{"formula": "(001) CoCu surface", "sg": "Pmmn", "case": "film thickness 15.0 Å", "xc": "PBEsol", "average nearest-neighbor distance [angstrom]": 2.419, "vertical distance between the film's topmost and bottommost nuclei [angstrom]": 13.75, "minimum atomic pair distance r_min [angstrom]": 2.401}